Sn on InAlAs2(001) was studied in DFT (r2SCAN), where its specific interface energy γ_i equals 0.45 J m-2. Zr₂Si deposited on Si (110), with Pt segregation was studied in DFT (r2SCAN), where its specific interface energy γ_i equals 0.10 J m-2. HfMo₂ deposited on ZnSe (001) was studied in DFT (r2SCAN), where its specific interface energy γ_i equals 0.40 J m-2. YSe deposited on GaN (101̄0) was studied in DFT (r2SCAN), where its specific interface energy γ_i equals -0.01 J m-2.